At the r2SCAN level, MgZn3S4 (space group Pm) shows a largest thickness-shear coupling k² of 1.9 %, a maximum e31,f of 0.28 C/m² and a (e31,f²/ε)_max of 1.1 GPa.
According to r2SCAN+rVV10 and r2SCAN, Rb2S2 (space group P-62m) has a largest thickness-shear coupling k² of 0.7 %, a maximum e31,f of 0.07 C/m² and a (e31,f²/ε)_max of 0.12 GPa.
According to r2SCAN, TeO3 (space group P6322) has a largest thickness-shear coupling k² of 2.2 %, a maximum e31,f of 1.16 C/m² and a (e31,f²/ε)_max of 13.5 GPa.
At the r2SCAN level, YScSi2O7 (space group C2) shows a largest thickness-shear coupling k² of 9.2 %, a maximum e31,f of 0.79 C/m² and a (e31,f²/ε)_max of 6.6 GPa.
According to r2SCAN+U and HSE06, Be3Mn4Ge3O12S (space group P-43n) has a largest thickness-shear coupling k² of 0.4 %, a maximum e31,f of 0.12 C/m² and a (e31,f²/ε)_max of 0.25 GPa.
According to r2SCAN, IrSi3P2 (space group P1) has a largest thickness-shear coupling k² of 0.0 %, a maximum e31,f of 0.13 C/m² and a (e31,f²/ε)_max of 0.12 GPa.
At the r2SCAN level, HfZrRh2Sb2 (space group R3m) shows a largest thickness-shear coupling k² of 0.6 %, a maximum e31,f of 0.31 C/m² and a (e31,f²/ε)_max of 0.52 GPa.
According to r2SCAN+rVV10 and r2SCAN, MgAl2Te4 (space group I-42m) has a largest thickness-shear coupling k² of 0.7 %, a maximum e31,f of 0.13 C/m² and a (e31,f²/ε)_max of 0.23 GPa.